With GGA-PBEsol, we obtain for the (110) surface of CoPt2Ni (Pmm2) (6.5 Å film) a density of states N(E) averaged over approximately EF ± 0.2 eV of 1.283 states/eV per atom and a maximum atom-resolved spin moment of 2.031 μB.